First-principles data

According to GGA-PBEsol, trigonal ZnCdMgTe$_{3}$ (P3m1) (-0.5% biaxial strain in the (0001) plane) has a calculated direct gap E$_{g}$,dir of 0.905 eV.

At the GFN1-xTB (tight binding) level, trigonal GeSi$_{5}$ (P3m1) shows an elastic stiffness c44 of 39.21 GPa, a VRH Poisson's ratio of 0.274, a Vickers hardness (empirical model) of 6.678 GPa, a longitudinal wave velocity of the polycrystalline aggregate of 7.332 km s⁻¹, a transverse elastic wave velocity in the polycrystal of 4.092 km s⁻¹ and a Debye temperature derived from elastic moduli of 481.7 K.

At the GGA-PBEsol level, a 2D sheet of MnPbCl$_{2}$I$_{2}$ (+2.4% biaxial strain in its plane) shows a net spin moment of 0.83 Bohr magnetons per atom.

According to GGA-PBE, monoclinic ordered Ge$_{0.375}$Si$_{0.625}$ (Cm) has an effective mass of electrons of 0.26 m₀.

At the HSE06@PBE level, InAlN2 (I-42d) (+3.6% biaxial strain in the (001) plane, other dimensions held) shows a calculated direct gap E$_{g}$,dir of 2.029 eV. When Al0.5In0.5N (alloy, wurtzite, P63mc) is measured, the optical gap is 2.56 eV (film, sputtered on sapphire, degenerate n-type 10^20-10^21 cm-3, Burstein-Moss shifted).

At the DFT-LDA level, tetragonal AlAgTe$_{2}$ (I$\bar{4}$2d) (remark: doubtful) shows a direction-averaged optical dielectric constant of 9.271 and a static refractive index n(0) averaged over directions of 3.045.

According to GGA-PBEsol, orthorhombic NbLaPb$_{2}$O$_{6}$ (Pmm2) (-1% uniaxial strain along [001]) has an a of 3.967 angstrom, a b-axis lattice constant of 7.964 angstrom, a lattice parameter c of 5.399 angstrom, a density ρ of 7.226 g/cm³, a nearest-neighbor distance averaged over all atoms of 2.078 angstrom and a shortest Pb–X distance (X in the first shell) of 2.299 angstrom.

At the GGA-PBE level, rhombohedral Co$_{2}$Mn$_{3}$O$_{5}$ (R$\bar{3}$m) shows a net spin moment of 1.87 Bohr magnetons per atom.

At the GGA-PBEsol level, rhombohedral SnMg$_{2}$SiO$_{6}$ (R3) (remark: doubtful: it includes the strain energy of another functional's geometry) shows a heat of formation of -2.37 eV per atom.

At the DFT-LDA level, monoclinic Al$_{2}$GaInSe$_{6}$ (Cm) (+2.4% biaxial strain in the (001) plane) shows an effective mass of electrons of 0.20 m₀.

According to MACE-MPA-0+D3(BJ) (machine-learned potential), tetragonal AlGa$_{2}$N$_{3}$ (I$\bar{4}$m2) has a heat of formation of -0.93 eV per atom.

At the GGA-PBEsol level, hexagonal Ag$_{3}$Ru$_{7}$ (P$\bar{6}$m2) (on the lattice of Ru7Rh3) shows a nearest-neighbor distance averaged over all atoms of 2.594 angstrom and a ⟨d$_{NN}$⟩ (Ag site, 12-fold coordination) of 2.725 angstrom.

At the PET-OMat-S (machine-learned potential) level, tetragonal SnZnPt$_{6}$ (P4/mmm) (+2.4% uniaxial strain along [001]) shows a strain energy per atom of 2.647 meV/atom and an applied uniaxial stress (σ > 0 for tension) of 2.340 GPa.

According to GGA-PBEsol, ThCr2Si2-type BaCo2As2 (I4/mmm) has an average DOS within approximately ±0.2 eV of the Fermi level of 0.883 states/eV per atom, a spin polarization near E$_{F}$ of 26.64 % and a maximum local spin moment of 0.318 Bohr magnetons.

At the MACE-MPA-0 (machine-learned potential) level, hexagonal MoTaN$_{2}$ (P$\bar{6}$) (remark: without LO-TO splitting) shows a highest phonon wavenumber at q = 0 (without LO–TO splitting) of 544 1/cm.

According to LAK, In6BP5As2 (I4mm) has an average DOS within approximately ±0.4 eV of the Fermi level of 0.304 states/eV per atom.